At the rev-vdW-DF2//r2SCAN+rVV10 level, trisilylamine adsorbed on hydroxylated anatase TiO2(001), with 4.7 terminal OH per nm² (molecular adsorption, coverage 0.78 nm⁻²) (remark: not checked against measurements; the real surface's reconstruction is left out) shows an adsorption energy (negative if bound) of -0.38 eV.